compound & symmetry & method & result & experiment \\
\hline
MAX-phase V$_2$CGe & - & DFT (r2SCAN) & density ρ 6.590 g/cc; average nearest-neighbor distance 2.178 angstrom; a-axis length 3.005 angstrom; unit-cell parameter c 12.02 angstrom; ⟨d⟩ from the V site to its 3 NNs 2.038 angstrom & density = 6.49 g/cm³ (theoretical density from lattice parameters), a = 3.001, c = 12.25 Å (Cr2AlC type) \\
SnWSe$_5$ & I4mm & DFT (PBE) & density ρ 3.483 g/cc; average nearest-neighbor distance 2.471 angstrom; a-axis length 6.392 angstrom; unit-cell parameter c 16.28 angstrom; ⟨d⟩ from the Sn site to its 5 NNs 2.973 angstrom & - \\
GaAlN$_2$ & P2/m & DFT (PBEsol) & density ρ 5.846 g/cc; average nearest-neighbor distance 2.054 angstrom; a-axis length 5.069 angstrom; b-axis length 2.925 angstrom; unit-cell parameter c 7.167 angstrom; ∠(a, c) of the conventional cell 90.01 deg & - \\
Hf$_2$NbCN$_2$ & Imm2 & DFT (PBEsol) & density ρ 11.98 g/cc; average nearest-neighbor distance 2.220 angstrom; a-axis length 3.175 angstrom; b-axis length 4.483 angstrom; unit-cell parameter c 9.542 angstrom; ⟨d⟩ from the Hf site to its 6 NNs 2.241 angstrom & - \\